* orthorhombic Sr3LiPd3 [Cmcm]: PBEsol DOS within ~0.4 eV of EF 0.420 states/eV per atom
* L12 YPd3: r2SCAN DOS within ~0.4 eV of EF 0.487 states/eV per atom
* monoclinic MgZn3W4Se16 [C2]: PBEsol DOS within ~0.4 eV of EF 0.233 states/eV per atom
* CuCr5Se8 [F-43m]: r2SCAN DOS within ~0.4 eV of EF 0.278 states/eV per atom, spin polarization ratio near the Fermi energy 89.15 %, largest local magnetic moment (spin contribution) 3.575 μB
* TaFePt2 [I4/mmm], spins parallel: r2SCAN (remark: doubtful: the average over energy may be far from the value at the Fermi level itself, and can even change the other way) DOS within ~0.4 eV of EF 0.475 states/eV per atom
* trigonal Ti3TaSe8 [P-3m1]: MS-B86bl DOS within ~0.4 eV of EF 0.366 states/eV per atom
* orthorhombic Ag2CdSnSSe3 [Amm2]: r2SCAN DOS within ~0.4 eV of EF 0.272 states/eV per atom
* triclinic La2PdAuAg4 [P1], P1 order with 67% unlike pairs: PBEsol DOS within ~0.4 eV of EF 0.360 states/eV per atom, energy difference ΔE with respect to the C2 ordered configuration 1.297 meV/atom
* rhombohedral Ru2Co3Si10 [R-3m], at 5 GPa: vdW-DF-C09 DOS within ~0.4 eV of EF 0.378 states/eV per atom
* tetragonal Ca4Ir4Ga2SiGe [I4mm]: MS-B86bl DOS within ~0.4 eV of EF 0.409 states/eV per atom
* tetragonal MnNi2Al3 [P4/mmm]: PBEsol DOS within ~0.4 eV of EF 0.476 states/eV per atom, Hill-averaged shear modulus GH 86.09 GPa, VRH-averaged elastic modulus E 219.7 GPa, C11 263.2 GPa, C12 100.1 GPa, C13 139.7 GPa
* Pt3AgAu [P1]: N12 DOS within ~0.4 eV of EF 0.901 states/eV per atom